Simulation summary

Q: What does r2SCAN+rVV10 give for Sc4AsSe3 (space group Cmmm, no. 65)?
A: The N(E) within ~0.2 eV of EF is 0.475 states/eV per atom.

Q: What does DFT-LDA give for SnGeSi (space group P3m1, no. 156)?
A: The N(E) within ~0.2 eV of EF is 0.026 states/eV per atom.

Q: What does DFT (r2SCAN) give for Ga2Au2YMg (space group P-3m1, no. 164)?
A: The N(E) within ~0.2 eV of EF is 0.430 states/eV per atom, the orientationally averaged unscreened plasma frequency is 5.746 eV, the ab-plane unscreened plasma frequency is 6.139 eV, the intraband plasma frequency ωp (E ∥ c) is 4.867 eV, the (ρλ)_avg over directions is 11.83 10⁻¹⁶ Ω m² and the ab-plane ρ × λ is 10.68 10⁻¹⁶ Ω m².

Q: What does rSCAN give for ScSbS (space group P4/nmm)?
A: The N(E) within ~0.2 eV of EF is 0.389 states/eV per atom.

Task: estimate the DFT-LDA result for Ga4N3As (space group P3m1, no. 156).
Answer: N(E) within ~0.2 eV of EF 0.155 states/eV per atom

Task: estimate the DFT (PBEsol) result for Ru2YAsSi (space group I4mm, no. 107).
Answer: N(E) within ~0.2 eV of EF 0.351 states/eV per atom, isotropic shear modulus μ (Hill approximation) 89.14 GPa, polycrystalline Young's modulus (Hill) 226.4 GPa, elastic tensor component C11 286.8 GPa, elastic tensor component C12 123.8 GPa and elastic tensor component C13 100.1 GPa

Task: estimate the SOGGA result for AlWTi (space group Fmm2, no. 42).
Answer: N(E) within ~0.2 eV of EF 0.828 states/eV per atom

Task: estimate the SCAN result for Hf2Si (dihafnium silicide) (space group I4/mcm, no. 140).
Answer: N(E) within ~0.2 eV of EF 0.378 states/eV per atom

Task: estimate the PBEsol+SOC result for Al6ZrY2 (space group P6/mmm, no. 191) (lattice parameters set to Sc2ZrAl6 values).
Answer: N(E) within ~0.2 eV of EF 0.310 states/eV per atom

Q: What does LDA+SOC give for Pd5IrAs (space group P4/mmm, no. 123)?
A: The N(E) within ~0.2 eV of EF is 1.129 states/eV per atom and the largest atomic spin magnetic moment is 0.009 μB.

Task: estimate the DFT-LDA result for Rh2PdZn3 (space group P4/mmm) (+1% biaxial strain in the (100) plane, other dimensions held).
Answer: N(E) within ~0.2 eV of EF 0.442 states/eV per atom

Task: estimate the vdW-DF2 result for Sc3S4 (space group I4/mmm) (+1.6% biaxial strain in the (100) plane).
Answer: N(E) within ~0.2 eV of EF 0.350 states/eV per atom, strain energy per atom 5.501 meV atom⁻¹ and average in-plane stress (tensile positive) 2.552 GPa

Task: estimate the BEEF-vdW result for CuAgBa2 (space group R3m, no. 160) (ε_biax = -2% in the (11-20) plane).
Answer: N(E) within ~0.2 eV of EF 0.739 states/eV per atom, average Fermi velocity 3.471 10⁵ m/s, strain energy per atom 3.103 meV atom⁻¹ and average in-plane stress (tensile positive) -0.588 GPa

Task: estimate the vdW-DF-C09 result for Ni2ScP2 (space group P-3m1, no. 164) (remark: doubtful: the average over energy may be far from the value at the Fermi level itself, and can even change the other way).
Answer: N(E) within ~0.2 eV of EF 0.751 states/eV per atom

Q: What does DFT (r2SCAN) give for Pt2Au3 (space group R-3m) (-2% biaxial strain in the (0001) plane)?
A: The N(E) within ~0.2 eV of EF is 0.409 states/eV per atom, the strain energy per atom is 12.94 meV atom⁻¹ and the average in-plane stress (tensile positive) is -6.541 GPa.

Q: What does DFT (PBEsol) give for NiTi3 (space group P4/mmm, no. 123)?
A: The N(E) within ~0.2 eV of EF is 1.075 states/eV per atom, the average Fermi velocity is 2.404 10⁵ m/s, the orientationally averaged unscreened plasma frequency is 3.682 eV, the ab-plane unscreened plasma frequency is 3.882 eV, the intraband plasma frequency ωp (E ∥ c) is 3.244 eV and the (ρλ)_avg over directions is 11.07 10⁻¹⁶ Ω m².

Task: estimate the DFT-LDA result for AlIn2P2As (space group P-3m1, no. 164).
Answer: N(E) within ~0.2 eV of EF 0.445 states/eV per atom

Q: What does DFT (r2SCAN) give for Pt3Hf5 (space group P-4m2, no. 115) ([001] axis strained uniaxially by +2%)?
A: The N(E) within ~0.2 eV of EF is 0.672 states/eV per atom, the strain energy per atom is 6.419 meV atom⁻¹ and the uniaxial stress σ (positive in tension) is 5.229 GPa.

Task: estimate the DFT (PBEsol) result for ordered ScTe0.5S0.5 (space group R3m, no. 160) (ε_biax = -1% in the (11-20) plane) (remark: doubtful: the average over energy may be far from the value at the Fermi level itself, and can even change the other way).
Answer: N(E) within ~0.2 eV of EF 0.200 states/eV per atom

Task: estimate the DFT-LDA result for W2NbSi6 (space group C222, no. 21).
Answer: N(E) within ~0.2 eV of EF 0.242 states/eV per atom

Q: What does OFR2 give for ordered Hf0.5Ti0.5SeTe (space group Pm, no. 6) ((100) biaxial strain, ε∥ = +1.5%, ε⊥ = 0)?
A: The N(E) within ~0.2 eV of EF is 0.306 states/eV per atom.

Q: What does TM give for Zr4CN (space group Cmmm, no. 65) (ε_biax = -1% in the (010) plane)?
A: The N(E) within ~0.2 eV of EF is 0.606 states/eV per atom and the average in-plane stress (tensile positive) is -3.880 GPa.

Task: estimate the hybrid DFT (HSE06) result for Ni5CuAl4 (space group P4/mmm).
Answer: N(E) within ~0.2 eV of EF 0.308 states/eV per atom

Task: estimate the optPBE-vdW result for CuAsS (space group P-3m1).
Answer: N(E) within ~0.2 eV of EF 0.292 states/eV per atom

Q: What does DFT (PBEsol) give for CuNi4Hf (space group F-43m, no. 216)?
A: The N(E) within ~0.2 eV of EF is 0.638 states/eV per atom, the isotropic shear modulus μ (Hill approximation) is 95.76 GPa, the polycrystalline Young's modulus (Hill) is 248.8 GPa, the elastic tensor component C11 is 315.3 GPa, the elastic tensor component C12 is 151.7 GPa and the elastic tensor component C44 is 106.4 GPa.

Q: What does r2SCAN+D3(BJ) give for ordered Ba0.5Ca0.5Sr2InO (space group I4/mmm, no. 139) (shear strain of +2.25% between the [001] and [100] directions)?
A: The N(E) within ~0.2 eV of EF is 0.734 states/eV per atom, the strain energy per atom is 1.574 meV atom⁻¹ and the σ_shear is 0.808 GPa.

Task: estimate the vdW-DF3-opt2 result for Au2YSi2 (space group I4/mmm, no. 139).
Answer: N(E) within ~0.2 eV of EF 0.242 states/eV per atom

Task: estimate the DFT (r2SCAN) result for SrAgZn2In (space group Imm2).
Answer: N(E) within ~0.2 eV of EF 0.489 states/eV per atom, orientationally averaged unscreened plasma frequency 5.873 eV and (ρλ)_avg over directions 12.00 10⁻¹⁶ Ω m²

Task: estimate the SCAN+rVV10 result for In2B3As2Sb3 (space group Imm2, no. 44).
Answer: N(E) within ~0.2 eV of EF 0.154 states/eV per atom

Q: What does optB86b-vdW give for 1T-manganese diselenide (ε_biax = +1.5% in the (0001) plane)?
A: The N(E) within ~0.2 eV of EF is 0.620 states/eV per atom, the average Fermi velocity is 2.744 10⁵ m/s, the spin polarization around the Fermi energy is -26.28 %, the largest atomic spin magnetic moment is 2.866 μB, the strain energy per atom is 1.644 meV atom⁻¹ and the average in-plane stress (tensile positive) is 0.883 GPa.
In the lab, unstrained MnSe2 (cubic, Pa-3) shows an ordered moment of 5 μB (for Mn, 4.2 K).

Q: What does HSE03 give for PbTaP (space group P4/nmm, no. 129)?
A: The N(E) within ~0.2 eV of EF is 0.327 states/eV per atom.

Task: estimate the DFT-LDA result for RuTi3 (space group Immm, no. 71) ((001) biaxial strain, ε∥ = +2%, ε⊥ = 0).
Answer: N(E) within ~0.2 eV of EF 1.186 states/eV per atom and average Fermi velocity 2.473 10⁵ m/s